First-principles data

monoclinic NbW2Mo3 in C2/m / PET-MAD-S 1.6 (machine-learned potential) / average volume per atom 16.1 Å³/atom